First-principles data

crystal; system; functional; remark; Bader charge of Ga (ground state) [e]; Bader charge of Ga (with the core hole, counting its charge) [e]
bare β-Ga₂O₃ (010) surface; "surface Ga atom (bonded to 4 O, and to C of the adsorbate; 0.3 Å above the adsorbate-free surface's top heavy atom) beside reacted hexafluorobutadiene (split into F (on Ga) and C4F5 (on Ga and O)), θ = 0.73 nm⁻²"; r2SCAN on r2SCAN+rVV10 geometries; "the surface is metastable, as it has a lower form; other products may be lower"; 1.72; 2.02